Computed values

| crystal | space group | functional | remark | energy of mixing ΔE_mix (reference states: NaAg2NbTe4 and NaAg2BiTe4, both in space group I-42m) [meV atom⁻¹] |
|---|---|---|---|---|
| Na2Ag4NbBiTe8 | Amm2 | PBE0 | doubtful: it includes the strain energy of another functional's geometry | 5.092 |